TiAgIn, (11-20) film, about 9 Å thick, with Hg for the outermost Ag
functional: HSE12s
calculated energy gap: 0.0 eV

CoPtO4 (space group I4_1md), Al_Co center, 1 in 4
functional: PBEsol+DMFT
maximum long-time d-shell magnetic moment in the paramagnetic phase: 0.112 μB
maximum equal-time d-shell moment: 1.210 μB

Zr2Zn3 (space group Cmcm)
functional: PBEsol
E_f: -0.3 eV per atom

Nb2W6Mo3 (space group C2/m), (110) surface, 8.8 Å film
functional: BEEF-vdW
remark: doubtful: it includes the strain energy of another functional's geometry
E_surf: 3.3 J m-2

Ag4Hg3Sn2Se9 (space group P1), Cu_Hg center (site 1 of 3), 1 in 6
functional: PBEsol
a: 7.334 angstrom
unit cell dimension b: 7.346 angstrom
cell parameter along the c axis: 10.38 angstrom
doped-site bond distance d_avg, averaged over the 4 nearest neighbours: 2.370 angstrom
relative change in volume per atom: -2.245 %

ordered Hf0.75Zr0.25N (space group C2/c)
functional: PET-OMat-S (machine-learned potential)
θD^el: 486.9 K

Y2MnSe4 (space group Fd-3m)
functional: r²SCAN+rVV10
calculated widest band gap in the vicinity of the Fermi level: 1.033 eV
calculated occupied-unoccupied gap: 1.033 eV

CrMnIrSi (space group F-43m), (110) surface, 8.2 Å film
functional: r2SCAN
remark: doubtful
total magnetic moment per atom: 1.0 μB/atom

NdRu2Ge2 (space group I4/mmm), (100) slab, 8.4 Å film
functional: r²SCAN+rVV10
work function φ: 4.3 eV

LiLuSTe (space group P3m1), (11-20) slab, 6.1 Å film
functional: r²SCAN+D3(BJ)+SOC
electron affinity: 3.1 eV

KICl2 (space group P63/mmc)
functional: LDA
elastic tensor component C44: -1.84 GPa

ZrMo2ReS8 (space group Pmm2), Bi_Mo center (site 2 of 2), 1 in 4
functional: rVV10
energy of substitution: 3.8 eV